K2TaVO6 (Fm-3m) by DFT-r2SCAN → Hill-averaged shear modulus GH 125.4 GPa, E_VRH 311.5 GPa, elastic stiffness constant C11 378.2 GPa, elastic stiffness constant C12 112.5 GPa, elastic stiffness constant C44 120.7 GPa
ScLuF₆ (P2/m, no. 10) by SevenNet-l3i5 (machine-learned potential) → formation energy -4.0 eV/atom
LaPtBi (F4̄3m, no. 216), at the lattice parameters of LuPtBi by DFT-PBE → longitudinal wave velocity of the polycrystalline aggregate 4.044 km/s, transverse acoustic velocity vT in polycrystalline form 1.939 km/s, Debye temperature derived from elastic moduli 222.4 K
Li₂PdIn (F4̄3m, no. 216) by DFT-r2SCAN → electronic DOS in a window of about ±0.2 eV centered on the Fermi energy 0.357 states/eV per atom, mean carrier speed at the Fermi energy 9.257 10⁵ m/s